PET-OMat-S (machine-learned potential) run on MgZnSn2O6 (space group R3), -1% (0001) biaxial strain finished: strain energy per atom = 2.488 meV/atom, average of the two in-plane principal stresses (tension taken as positive) = -3.337 GPa
PET-MAD-S 1.6 (machine-learned potential) run on HfS2, sheet, uniaxially strained by +4% along a shortest lattice vector finished: strain energy per atom = 13.22 meV/atom, 2D uniaxial stress σ (positive in tension) = 2.728 N/m